Computed values

TASK run on O-site C near the a-SiO2/a-InGaZnO4 interface, at a depth of 1.2 Å in amorphous SiO2 from interface 1 (remark: one site in one model; includes a wider rearrangement of the stack; an unsure charge correction; the same calculation in HSE06 missed its lab check) finished: Fermi level above the amorphous InGaZnO4 VBM at which charge states +4 and +2 have equal formation energy = 1.91 eV